DFT results

| compound | space group | case | method | remark | result |
|---|---|---|---|---|---|
| Hf3Ni3Sb4 | I-43d | - | HSE06+D3 | - | formation energy per atom -0.8 eV per atom |
| monoclinic Ca$_{2}$LaFe$_{2}$GaO$_{8}$ | Pm | - | HSE06 | - | magnetization M 0.0 μB per atom |
| CuHg2BSe4 | I-4 | interstitial Cl | the study of a defect (r²SCAN, against HSE06's band edges) | - | defect formation energy E$_{f}$ (E$_{F}$ at midgap, most favorable chemical potentials) 1.90 eV; interstitial E$_{f}$ at E$_{F}$ = E$_{g}$/2 (elemental chemical potential) 0.52 eV |
| rhombohedral SmThN$_{2}$ | R$\bar{3}$m | - | r²SCAN | - | mass per unit volume 10.17 g/cm^3; energy above the convex hull of competing phases 6 meV per atom; N(E$_{F}$) 0.29 per eV per atom |
| cubic In$_{5}$Se$_{8}$ | F$\bar{4}$3m | - | r²SCAN+rVV10 | - | incompressibility 46 GPa |
| GaAlTe3 | Cc | (010) surface | RPBE | relaxed again to a volume 12% larger than its try's | RPBE ΔE$_{ads}$(*H) 0.33 eV |
| Ca8HfTi7O24 | I4/m | (101) surface | r²SCAN | - | surface energy σ 1.3 J m-2 |
| monoclinic V$_{5}$Se$_{4}$S$_{4}$ | C2/m | - | r²SCAN+rVV10 | - | calculated lowest direct bandgap 0.22 eV |